Calculated properties

tetragonal ordered In0.5Al0.5Zr3 [P4/mmm] by GGA-PBEsol → mass density 6.857 g/cm^3, mean distance to the closest neighbouring atom 3.062 Å, cell length a 4.369 Å, unit-cell edge length c 8.743 Å, average In-site bond length (12 nearest neighbors) 3.115 Å
cubic MnRhPtAl [F-43m] by PBEsol+DMFT → maximum long-time d-shell magnetic moment in the paramagnetic phase 3.907 Bohr magnetons, maximum short-time (τ = 0) d-shell moment 4.011 Bohr magnetons